Calculated properties

[DFT-PBEsol] CaInAlSe4 [I-4], -1% biaxial strain in the (100) plane: mean atomic volume = 27.1 Å³ per atom